Simulation summary

1. AgCd (Pmma, orthorhombic): r2SCAN mass density 9.77 g/cc, energy relative to competing phases -9 meV/atom, cohesive energy 2.04 eV/atom, N(EF) 0.26 per eV per atom
2. hexagonal strontium nickelate: PBEsol mass density 5.53 g/cc
3. Na4SrP2 (R-3m, rhombohedral): r2SCAN mass density 2.41 g/cc, energy relative to competing phases 41 meV/atom, cohesive energy 2.49 eV/atom
4. K2NiSn3As4 (P-3m1, trigonal): r2SCAN mass density 4.99 g/cc, energy relative to competing phases 41 meV/atom, cohesive energy 3.12 eV/atom, N(EF) 0.30 per eV per atom
5. Cs2CrTiCl6 (C2/m): r²SCAN+U mass density 3.33 g/cc
6. Rb3Sb2Br9 (P-3m1, trigonal): r²SCAN+rVV10 mass density 4.07 g/cc, energy relative to competing phases 14 meV/atom, cohesive energy 2.80 eV/atom
7. Gd4Mg2Ni2Ag (Cmmm, orthorhombic): r2SCAN mass density 6.82 g/cc, cohesive energy 3.74 eV/atom, N(EF) 0.874 per eV per atom
8. BaVRuH6 (Fdd2, orthorhombic): r2SCAN mass density 4.54 g/cc, energy relative to competing phases 107 meV/atom, cohesive energy 3.33 eV/atom
9. CoI6 (I4_1/a, tetragonal): r²SCAN+U+rVV10 mass density 4.34 g/cc
10. gersdorffite (nickel arsenide sulfide) (P2_13, cubic): r2SCAN mass density 6.02 g/cc, energy relative to competing phases -20 meV/atom, cohesive energy 3.87 eV/atom, N(EF) 0.58 per eV per atom; vs lab value: density = 5.964 g/cm³ (gersdorffite, 299 K, X-ray diffraction)
11. EuPdH3 (Pm-3m, cubic): PBE mass density 7.87 g/cc, energy relative to competing phases -123 meV/atom, cohesive energy 3.02 eV/atom, N(EF) 0.50 per eV per atom
12. Hg4FeSe5 (Imm2, orthorhombic): r2SCAN mass density 7.43 g/cc, energy relative to competing phases 37 meV/atom, cohesive energy 2.17 eV/atom, N(EF) 0.06 per eV per atom